Computed values

Task: estimate the DFT-r2SCAN result for titanium incorporated on the tantalum sublattice (site 3 of 3) in tetragonal Ta3NbMo4 intermetallic (space group P4/mmm, #123) (substituted fraction x = 1/12).
Answer: length of lattice vector a 4.543 angstrom, length of lattice vector c 6.426 angstrom, avg. dopant–NN distance (8 neighbors) 2.783 angstrom and relative change in volume per atom -0.377 %

Q: What does DFT-PBEsol give for a neutral nitrogen interstitial in orthorhombic YSc2InN4 (yttrium scandium indium nitride) (space group Pmmm, #47) (32-atom host supercell)?
A: The cell spin magnetic moment is 1 Bohr magnetons and the largest on-site spin moment is 0.257 Bohr magnetons.

Q: What does DFT-PBEsol give for tetragonal Sr2RuCuO6 (strontium ruthenium copper oxide) (space group I4/m, #87)?
A: The magnetic moment per atom is 0.21 μB/atom.

Q: What does DFT-r2SCAN give for triclinic Mo3ZrS7Cl (space group P1, #1) (middle impurity pair) (remark: doubtful: it includes the strain energy of another functional's geometry)?
A: The energy of the pair relative to the two isolated defects is 0.453 eV.

Q: What does sX-LDA give for CdHgS2 (space group Pna21)?
A: The calculated bandgap energy is 1.01 eV.

Q: What does DFT-r2SCAN give for the (110) surface of TiIrO4 (space group I41md) (9.3 Å film)?
A: The specific surface energy is 1.58 J m⁻².

Q: What does DFT-HSE06 give for the (11-20) surface of KPtF6 (space group R-3m) (3.8 Å film) (remark: doubtful: the cells may be in different spin or electronic states, so their differences needn't come from the stated change)?
A: The density of states N(E) averaged over approximately EF ± 0.2 eV is 0.508 states/eV per atom.

Q: What does SevenNet-0 (machine-learned potential) give for monoclinic VMo3B4 (vanadium molybdenum boride) (space group Pm, #6)?
A: The formation enthalpy is -0.65 eV per atom.

Task: estimate the DFT-r2SCAN result for the (001) face of tetragonal CaLa4N4 (calcium lanthanum nitride) (space group I4/m, #87) (d_slab = 7.9 Å).
Answer: density of states N(E) averaged over approximately EF ± 0.2 eV 0.556 states/eV per atom

Q: What does PET-OMAD-S (machine-learned potential) give for trigonal TiTa2WN4 (titanium tantalum tungsten nitride) (space group P3m1, #156)?
A: The second-order elastic constant C44 is 175.6 GPa and the Poisson's ratio from the Hill-averaged bulk and shear moduli is 0.240.

Task: estimate the DFT-PBEsol result for a (100) film of FePt8 (about 8 Å thick ({110} on the underlying cubic axes)).
Answer: magnetic moment per atom 0.54 μB/atom

Task: estimate the DFT-PBEsol result for PdNiP (space group P4/nmm) (remark: doubtful: the cell is unstable against strain in DFT).
Answer: second-order elastic constant C11 209.3 GPa, second-order elastic constant C12 174.2 GPa, second-order elastic constant C13 177.2 GPa, second-order elastic constant C33 316.1 GPa and second-order elastic constant C44 13.02 GPa